First-principles data

Crystal & Space group & System & Theory & Remark & Result \\
\hline
monoclinic Nb4Zr3N7 & Cm, no. 8 & V_N^{×} center (site 7 of 7), 42-atom supercell, referenced to the pure elements & DFT-HSE06 & doubtful: it includes the strain energy of another functional's geometry & E_form 2.72 eV \\
cubic AuSr6Ba2 & Fm-3m, no. 225 & - & PET-OMat-S (machine-learned potential) & - & aggregate compressional wave velocity V_P 2.405 km s⁻¹; v_t (polycrystal) 1.304 km s⁻¹; elastic-constant Debye temperature T_D 115.2 K \\
monoclinic Zn2SrCs2S4 & C2/m, no. 12 & (110) surface, film 11.8 angstroms in thickness & WC & doubtful: it includes the strain energy of another functional's geometry & surface energy σ 0.46 J/m2 \\
monoclinic In2Ag2STe3 & C2, no. 5 & O_S center, 1/4 substitution & DFT-r2SCAN & - & energy of substitution -0.36 eV \\
tetragonal Al2ZnW & I-4m2, no. 119 & (100) surface, film 7.4 angstroms in thickness & DFT-r2SCAN & - & average DOS within approximately ±0.2 eV of the Fermi level 0.376 states/eV per atom \\
orthorhombic Mo2S3Te & Pmc21, no. 26 & V_S^{×} center (site 3 of 3), 24-atom simulation cell & r²SCAN+rVV10 & - & mean radial displacement of the defect's first coordination shell (positive outward) -0.020 Å; max. displacement of host atoms 0.054 Å \\
A15 V3Pd & Pm-3n & - & DFT-r2SCAN & - & average DOS within approximately ±0.4 eV of the Fermi level 1.269 states/eV per atom \\
orthorhombic Mn3Hf2Ge4 & Fmmm, no. 69 & - & DFT-PBEsol & - & average DOS within approximately ±0.4 eV of the Fermi level 0.508 states/eV per atom; spin polarization near E_F 11.71 %; maximum atom-resolved spin moment 2.007 μB \\
Mn4Ir2Rh4Pt2AlGa3 & Fmm2 & - & N12 & - & net magnetic moment μ 1.11 Bohr magnetons per atom \\
tetragonal HgAg2GeSe4 & I-42m, no. 121 & (100) surface, film 8.8 angstroms in thickness & vdW-DF-C09 & - & valence band maximum below the vacuum level 5.47 eV \\
hexagonal Al3MnY3Ge2 & P-62m, no. 189 & (10-10) surface, film 11.9 angstroms in thickness & optB88-vdW & not the ground state & net magnetic moment μ 0.27 Bohr magnetons per atom \\
AgCuHgSiSe4 & I-4 & In substituting for Hg, 1 in 4 & DFT-r2SCAN & doubtful & total spin moment per cell 0.476 μB; maximum atom-resolved spin moment 0.098 μB \\
orthorhombic HgS & Pmmn, no. 59 & (001) surface, film 12.4 angstroms in thickness & PET-OMat-S (machine-learned potential) & doubtful: the cell's symmetry or starting geometry may have kept it from a lower structure & surface energy σ 0.30 J/m2 \\
orthorhombic Zn3Pt2Pd2Mn & Pmmm, no. 47 & - & PET-OMat-S (machine-learned potential) & - & bulk modulus B 151 GPa \\
orthorhombic Al4PtCoRu2 & Cmmm, no. 65 & Pt_Ru^{×} center, 32-atom supercell, referenced to the pure elements & PET-OMat-S (machine-learned potential) & - & E_form -1.01 eV \\
Nb3WCN3 & P3m1 & - & DFT-HSE06 & - & average DOS within approximately ±0.2 eV of the Fermi level 0.075 states/eV per atom \\
trigonal In3Au7 & P-3c1, no. 165 & Pd_Au center (next to 7 Au and 3 In), 1/42 substitution & DFT (LDA) & - & average DOS within approximately ±0.4 eV of the Fermi level 0.251 states/eV per atom \\
LaBr3 & - & (0001) surface slab, approx. thickness 11 Å, I instead of the outermost Br & DFT-HSE06 & - & valence band maximum below the vacuum level 6.71 eV \\
orthorhombic IrMn2Sc3Ge3 & Amm2, no. 38 & - & DFT-r2SCAN & - & computed energy gap 0.00 eV \\
monoclinic TaSe3 & P21/m, no. 11 & Fe_Ta center (site 2 of 2), 1/8 substitution & PBEsol+DMFT & - & long-time d-shell moment in the paramagnet (maximum over sites) 2.674 μB; highest instantaneous on-site magnetic moment of the d electrons 2.895 μB \\
monoclinic Al5Co2Rh2Ru & Cm, no. 8 & - & PET-OMat-S (machine-learned potential) & - & E_f -0.82 eV atom⁻¹ \\
monoclinic MoW3Se7Te & Pm, no. 6 & Te_Se^{×} center (site 4 of 7), 24-atom supercell, referenced to the pure elements & optB88-vdW & doubtful: it includes the strain energy of another functional's geometry & E_form 1.05 eV \\
rhombohedral AlGa2As3 & R3, no. 146 & V_Al^{×} center (site 1 of 2), 48-atom simulation cell & DFT-PBEsol & - & computed largest gap near E_F 0.515 eV; computed energy separation between the highest filled and lowest empty states 0.000 eV \\
orthorhombic Ta2Si & Pnma, no. 62 & Ru_Ta center (10-fold site), 1/16 substitution & rev-vdW-DF2 & - & average DOS within approximately ±0.4 eV of the Fermi level 0.494 states/eV per atom \\